| Compound | Space group | System | Theory | Remark | Activation energy of diffusion at a fixed vacancy concentration [eV] |
|---|---|---|---|---|---|
| ZrN | Fm-3m | vacancy-assisted Be migration, on Zr's site, paired with a vacancy of Zr | PBEsol on r2SCAN geometries | the same calculation in r2SCAN missed its lab check | 3.03 |